Simulation summary

We ran DFT-r2SCAN on Ca₂Au in Pnma, orthorhombic and found that its bulk modulus K is 39 GPa.